Computed values

compound & symmetry & system & method & remark & highest zone-center phonon frequency [cm-1] \\
\hline
Ba₂Ni₂In & R-3m, rhombohedral & pressurized to 1 GPa & PBEsol & without LO-TO splitting & 227 \\